Simulation summary

Compound  Space group  System  Functional  Remark  Ionization energy [eV]
trigonal potassium lithium lutetium antimonide KLi2LuSb2  P-3m1  (11-20) surface plane, 11.5 Å thin film  rMS-RPBEl  -  3.46
antifluorite lithium sulphide  Fm-3m  (110) surface plane, 10.1 Å thin film  r2SCAN meta-GGA  -  5.68
hexagonal O1 Sr1 Te1 Zn1  P63mc  (11-20) surface plane, 6.2 Å thin film  HISS  -  5.56
TiSi3C4  Cm  (010) surface, 7.8 Å film  optB88-vdW  -  4.93
rhombohedral strontium indium phosphide SrIn2P2  R-3m  (11-20) surface plane, 8.2 Å thin film  SOGGA  -  3.49
Ga4 In2 Se1 Te5  -  atomically thin sheet  HSE06 hybrid DFT  doubtful  5.55
AlPSiS  -  neutral S-on-P antisite in a sheet, 48-atom cell  HSE12s  doubtful: the cell's symmetry or starting geometry may have kept it from a lower structure  4.53
rhombohedral cesium tribromide (CsBr3)  R-3m  (11-20) surface plane, 6.4 Å thin film  r2SCAN meta-GGA  -  6.85
Ag2HgSiSe3Te  Cm  (010) surface, 8.3 Å film  HISS+SOC  -  6.48
monoclinic K2 O5 S2  P21/m  (010) surface plane, 6.1 Å thin film  r2SCAN meta-GGA  -  5.78
NbSeSI2  P-1  sheet, 1 layer  mTASK  -  5.36
orthorhombic Al2 As1 P1  Pca21  (100) surface plane, 13.6 Å thin film  DFT (PBEsol)  -  5.47
tetragonal As3 Ga4 In1 P2  I-4m2  (100) surface plane, 4.0 Å thin film  r2SCAN meta-GGA  -  5.46
rhombohedral As3 Ga4 In1 N2  R3m  (11-20) surface plane, 7.4 Å thin film  r2SCAN meta-GGA  -  5.07
Pt1 S1 Se1  -  atomically thin sheet  r2SCAN meta-GGA  -  6.17
ScBiO3  Pnma  (100) surface, 5.8 Å film  SOGGA  -  5.30